Task: estimate the r2SCAN+U result for monoclinic PuSr2KO6 (space group P21/c).
Answer: Bader volume averaged over K sites 18.3 Å^3, Bader volume averaged over Sr sites 17.7 Å^3, Bader volume averaged over Pu sites 12.9 Å^3 and Bader volume averaged over O sites 16.1 Å^3